Computed values

Calculations on NbBi3O7 [C2221, No. 20] (biaxially strained by +0.8% in the (010) plane) with DFT (r2SCAN) yield a total energy per atom referenced to zero strain of 1.140 meV per atom and a mean in-plane stress σ∥ (positive = tensile) of 1.724 GPa.
With hybrid DFT (HSE06), we obtain for PdTe2 [P-3m1, No. 164] (biaxially strained by -3% in the (10-10) plane) (remark: doubtful) a total energy per atom referenced to zero strain of 14.07 meV per atom.
With DFT-PBEsol, we obtain for Sn2La2O7 pyrochlore (shear strain of +1.5% between the [001] and [110] directions) a total energy per atom referenced to zero strain of 0.843 meV per atom and a τ_shear of 1.312 GPa.
Calculations on ordered Hf0.125Zr0.125Ti0.75N [Fmmm, No. 69] (shear strain of +1.5% between the [100] and [010] directions) with PET-OMAD-S (machine-learned potential) yield a total energy per atom referenced to zero strain of 0.762 meV per atom and a τ_shear of 1.651 GPa.
With MACE-MPA-0 (machine-learned potential), we obtain for BiAg5O5 [C2/m, No. 12] (+1.6% (001) biaxial strain, out-of-plane dimension fixed) a total energy per atom referenced to zero strain of 3.203 meV per atom and a mean in-plane stress σ∥ (positive = tensile) of 1.964 GPa.
With DFT-PBEsol, we obtain for MoCuO4-III [P-1, No. 2] (biaxially strained by -2% in the (001) plane) (remark: doubtful) a total energy per atom referenced to zero strain of 6.836 meV per atom and a mean in-plane stress σ∥ (positive = tensile) of -4.506 GPa.
Calculations on Sc2Sr3O6 [I4/mmm, No. 139] (shear strain of +6.75% between the [100] and [001] directions) with rigid-ion Morse (force field) yield a total energy per atom referenced to zero strain of 7.255 meV per atom and a τ_shear of 2.230 GPa.
Calculations on Ag2O3 [Fdd2, No. 43] (shear strain of +1.12% between the [010] and [001] directions) with DFT (r2SCAN) yield a total energy per atom referenced to zero strain of 0.265 meV per atom and a τ_shear of 0.604 GPa.